SiHI2 adsorbed on Ni-terminated δ-Ni2Si(100) (axes b < a < c)
functional: RPBE//rev-vdW-DF2
remark: the same calculation in rev-vdW-DF2 missed its lab check; some starts fell apart, so it may be short-lived
formation energy (against HI(g), SiH4(g) and H2(g)): -2.77 eV